| Formula | Space group | System | Theory | Remark | Result |
|---|---|---|---|---|---|
| transition state for conversion of Rh(CH3O)2Cl and CH3OH into Rh(CH3O)3 and HCl by homogeneous vapor-phase protonolysis | - | singlet path | ωB97X-D3(BJ) | - | imaginary frequency magnitude 114 cm⁻¹; Hirshfeld group charge Q of the atoms originating from the first reactant 0.03 e |
| CH2CH(CH)O adsorbate on Rh(100) | - | - | rev-vdW-DF2 | - | q_Bader(ads) -0.68 e; Δφ on adsorption at 1.16 nm² per adsorbate -0.41 eV; highest adsorbate normal-mode frequency (harmonic approximation) 2988 cm⁻¹ |
| near-interface V_N, SiO2 on the polar faces of Al0.25Ga0.75N | - | 3.9 Å into the Al0.25Ga0.75N from interface 1, the metal face, (0001), of Al0.25Ga0.75N against SiO2, total charge +1, reaction: the N vacancy + H2 → 2 H on its cations | r2SCAN | one path at one site in one model; the H2 is bound to the site; an end point may not be fully relaxed; the climb out of an intermediate well exceeds this barrier; more than one step, with one saddle converged; a doubtful saddle; no saddle lies above both ends; not checked against measurements | E_TS − E_IS 0.00 eV |
| HfNF2* + H* → HfNF* + HF* on HfN(100) (Hf/N termination) | - | - | RPBE//rev-vdW-DF2 | freeing the products takes more than this barrier; the path's real top is probably higher; a lower minimum lies just before the saddle; only an estimate, as no saddle converged; a reactant or product has no intact minimum | barrier height from the separately adsorbed reactants 2.51 eV |
| low-cristobalite SiO2(101) (single-silanol coverage: 4.9 nm⁻²) | - | band of the O-H stretch of weakly hydrogen-bonded OH bonded to Si (the lower in wavenumber of 2 such; 2 modes per cell) at the reacting site before the step O-H* + SiMe3(NC4H8) → O-SiMe2(NC4H8)* + CH4, 1.6 nm² cell | r2SCAN+rVV10 | - | avg. bond length (stretching bonds) 0.968 angstrom; bond-parallel Cartesian force constant k_∥ between the two bonded atoms 47.1 eV/Å²; length of the H···O hydrogen bond 2.30 angstrom |
| wurtzite ZnO(10-10), hydroxylated with 3.0 nm⁻² terminal OH, 3.0 nm⁻² bridging OH and 3.0 nm⁻² H2O | - | reaction O-H* + BCl3 → O-BCl2* + HCl (first ligand exchange), 1.34 nm² cell | rev-vdW-DF2//r2SCAN+rVV10 | r2SCAN+rVV10 missed its lab check on barriers; other bonds change too; the products lie above the transition state; the saddle covers only part of the step | activation barrier from the adsorbed state 0.47 eV; apparent barrier referenced to separated reactants -1.15 eV |
| SnF4(001) | - | reaction Sn* + NMe3(g) → Sn(NMe3)* at a top Sn atom (originally bonded to 6 F), 1.65 nm² cell | HSE06-D3(BJ)//r2SCAN+rVV10 | not checked against measurements | ΔE_uptake of the ligand -1.60 eV |
| wurtzite GaN | P63mc | Sc on Ga's site next to interstitial N, net spin 2 μB at charge +1 and 1 μB at charge 0 | DD-r2SCAN + one-dimensional multiphonon theory with HSE06 coupling | from an extrapolated curve; other routes probably dominate; depends on where the coupling is taken; such values missed their lab check badly, and real capture can be far faster | σ_n(T = 300 K) for direct multiphonon capture of an electron at a defect of charge +1 9.3e-16 cm² |
| 4-atom Al nanocluster on β-Si3N4(10-10) whose surface holds 4.5 NH2 and 4.5 NH per nm² | - | lowest form found, unreacted with the surface | HSE06+D3(BJ)//r2SCAN+rVV10 | the same calculation in r2SCAN+rVV10 missed its lab check; may include a change of the surface itself | energy per atom to break the cluster up completely into isolated adatoms on the surface 1.11 eV; binding energy per atom relative to free atoms (positive = bound) 2.46 eV; fragmentation energy into adsorbed clusters of 2 and 2 atoms 2.36 eV |
| an O vacancy near the interface of nitrided SiO2 on 4H-SiC(11-20) | - | 5.3 Å into the amorphous SiO2 from interface 1, at a site bonded to 2 Si | HISS | one site in one model; a metastable level in HSE06; the same calculation in HSE06 missed its lab check | trap energy E_T − E_V for the +2/+1 transition, with E_V of 4H-SiC 0.32 eV |
| gas-phase reaction Pt(C5H7O2)2 + CH3 → Pt(CH3C(O)CHC(CH2)O)(C5H7O2) + CH4 | - | acac: acetylacetonate | r2SCAN-D4//ωB97X-D3(BJ) | the same calculation in ωB97M-V missed its lab check on activation energies | ΔH‡ (298 K, doublet path, vs. separated reactants) 20.9 kJ mol⁻¹ |
| CuAl2 | No. 140 | freestanding 1.12-nm-thick (101)-oriented thin film, 18 atomic layers, both faces Al-terminated and cut 0.34 Å above the next Cu layer, with 4.3 O atoms/nm² adsorbed in an ordered layer on the top face, 300 K, current along [010] | PBEsol on rescaled r2SCAN geometries | not checked against measurements; for the clean film: partly reconstructed from the ideal cut | fraction of the adsorbate-free film's ballistic conductance along the same lattice direction 0.857 |
| wz-AlN:Ca,Hf with 16.7% Ca and 16.7% Hf as percentages of all cation sites | - | (0001) film at -3% biaxial strain, one quasi-random Al32Ca8Hf8N48 cell, uniform polarization reversal through the layered hexagonal structure | r2SCAN | not checked against measurements | relative energy of the reversed state (initial state = 0, dopants not redistributed) -13.9 meV per formula unit; P_s along c (ΔP/2) 128.9 μC/cm2 |
| gallium zinc oxide (amorphous, 2 Ga per 1 Zn) | - | Ga atom (bonded to 4 O; 3.24 Å from the defect) at an O vacancy with one H 2.2 Å away (charge -1; as H on metal; the missing O was bonded to 2 Ga and 1 Zn; the metals nearest to the vacant site are Ga at 1.2 Å, Zn at 1.9 Å, Ga at 2.4 Å, Ga at 2.7 Å and Zn at 3.1 Å) | r2SCAN | such values missed their lab check; a learned potential made the glass; metals trap two of the electrons; the sign means little, as η is near 1 | nuclear quadrupole coupling constant C_Q of ⁷¹Ga -13.8 MHz; asymmetry parameter η of the electric field gradient tensor 0.98 |
| bare monoclinic HfO2(-111) | - | reaction WCl5 → WCl4* + Cl* (dissociative adsorption), 1.31 nm² cell | transition-state theory on ωB97M-V//r2SCAN+rVV10 | r2SCAN+rVV10 missed its lab check on barriers | common logarithm of the rate constant in s⁻¹ for the adsorbed reactant to cross the barrier at 100 °C 6.4; common logarithm of the rate constant in s⁻¹ for the adsorbed reactant to cross the barrier at 200 °C 7.7; common logarithm of the rate constant in s⁻¹ for the adsorbed reactant to cross the barrier at 300 °C 8.6; common logarithm of the rate constant in s⁻¹ for the adsorbed reactant to cross the barrier at 400 °C 9.2 |
| the aqueous cleavage of the Si-Si bond of Si(OH)3-SiH2SiH3 (a cluster model of silicon) by water | - | 3 further explicit waters, in pure water, associative path | LC-ωPBE-D3(BJ)/SMD//B3LYP-D4 | this method missed its lab check | Gibbs free energy barrier at 25 °C (largest rise from the reactants or any preceding minimum) 104.5 kJ mol⁻¹; common logarithm of the transition-state theory (TST) rate per bond per second in pure water at 25 °C -5.5 |
| ordered Hf0.5Zr0.5O2 | No. 7 | complex of fluorine on the oxygen site and yttrium on the hafnium site (F_O–Y_Hf), an ordered alloy, in its lowest form at each charge | HSE06 | not checked against measurements | change in defect formation energy at -1.5% volumetric strain under hydrostatic deformation, charge state 0 138 meV; change in defect formation energy at +1.5% volumetric strain under hydrostatic deformation, charge state 0 -134 meV; formation enthalpy change of the defect in charge state 0 with -2% equibiaxial strain in the (001) plane 229 meV; formation enthalpy change of the defect in charge state 0 with +2% equibiaxial strain in the (001) plane -215 meV; formation energy change ΔE_form of the defect in charge state 0 (uniaxial stress ∥ [100], -1% strain) 38 meV; formation energy change ΔE_form of the defect in charge state 0 (uniaxial stress ∥ [100], +1% strain) -37 meV |
| H interstitial in an amorphous In-W mixed oxide (In:W = 14:1 by moles of metal) | - | 156-atom sample no. 5 | r2SCAN | a learned potential made the glass; not checked against measurements | average site energy over all O sites, referenced to the lowest-energy configuration found, q = +1 0.94 eV; root-mean-square deviation of the site energy from its mean over all O sites, q = +1 0.36 eV |
| Ir_Co in CoSi(100) (Co/Si-terminated, site depth 4.3 Å) | - | - | BEEF-vdW on rescaled rev-vdW-DF2 geometries | the same calculation in rev-vdW-DF2 missed its lab check on pure metals; the clean slab may be magnetic | substitution energy of Ir for Co relative to solid Ir and ferromagnetic bulk Co 0.24 eV |
| the aqueous equilibrium [Ru(C2O4)2(H2O)2]⁻ + C2O4²⁻ ⇌ [Ru(C2O4)3]³⁻ + 2 H2O | - | ligand, in any protonation state: oxalate | ωB97M-V/SMD//B3LYP-D4 with no outer waters | this method missed its lab check; the method's mean absolute error on like measurements is 9.3 log units | base-10 logarithm of the binding constant K at 25 °C 13.7; Δ_rG° at 25 °C -78.3 kJ mol⁻¹ |
| diamond (C) | - | interstitial carbon (C_i), charge -2, Cs symmetry, local vibrational mode: the highest of 3 found about its light atoms, mainly a stretch of C-C | RPBE at r2SCAN's lattice | the structure may be metastable in r2SCAN | ω_harm 1862 cm⁻¹ |
| the reaction Al(hfac)Cl* → Al(hfac)* + Cl* on Al/Cu-terminated η2-CuAl(001) (axes b < c < a) | - | hfac: hexafluoroacetylacetonate | r2SCAN+rVV10//rev-vdW-DF2 | the same calculation in rev-vdW-DF2 missed its lab check | reaction barrier measured from the adsorbed reactant 0.91 eV |
| Ge | No. 227 | 90° Shockley partial dislocation with an Co interstitial, Burgers vector 1/6⟨112⟩, line along ⟨110⟩, glide plane (111), core structure: glide set, with the double-period reconstruction, one defect per 16.1 Å of line | dielectric-dependent r2SCAN hybrid on r2SCAN geometries | the same calculation in r2SCAN missed its lab check in Si; an electronic state is unsure | binding energy to the dislocation (positive = attractive) for a mid-gap Fermi level, charge state -1 at the core and +1 in the bulk 0.36 eV |
| NiF2(110) | - | ligand transfer F* + AlCl(CH3)2 → Cl* + AlF(CH3)2, which hands Cl to a top Ni atom (originally bonded to 5 F), 1.20 nm² cell | r2SCAN+rVV10 | not checked against measurements | E_ads before reaction (negative = bound) -2.34 eV |